Simulation summary

## a-InGaZnO4 at a low density of 5.53 g/cm³, O atom (bonded to 1 In, 1 Ga and 2 Zn; 3.11 Å from the defect) at interstitial H (charge -1; as H on metal; nearest metals Zn at 1.6 Å, Zn at 1.7 Å, In at 2.3 Å, Ga at 3.3 Å and Zn at 3.5 Å)
DFT-r2SCAN results
remark: not checked against measurements; a learned potential made the glass; usually not the lowest form at this charge; without the cell's charged background, about 0.2 eV higher per unit of positive charge; with the core hole its sign may differ
initial-state O 1s binding-energy shift (relative to its element's mean in the defect-free film): -0.13 eV
initial-state O 1s binding-energy shift (relative to the same atom without the defect): -0.14 eV

## a-In–Ga–Zn–O with cation ratio In:Ga:Zn = 1:2:1, O atom (neighbours Ga at 1.88 Å (which has 4 O), Ga at 1.93 Å (4 O), In at 2.11 Å (6 O), In at 2.51 Å (6 O); 2.37 Å from the defect) at an O vacancy holding one H (charge -1; as H on metal; the missing O was bonded to 1 In and 2 Ga; nearest metals In at 1.6 Å, Ga at 1.7 Å, Ga at 2.0 Å, Zn at 3.4 Å and In at 3.8 Å)
DFT-r2SCAN results
remark: not checked against measurements; a learned potential made the glass; metals trap two of the electrons, and in HSE06 such forms are almost never as stable as charge +1; without the cell's charged background, about 0.2 eV higher per unit of positive charge; with the core hole its sign may differ
initial-state O 1s binding-energy shift (relative to its element's mean in the defect-free film): -0.45 eV
initial-state O 1s binding-energy shift (relative to the same atom without the defect): -0.33 eV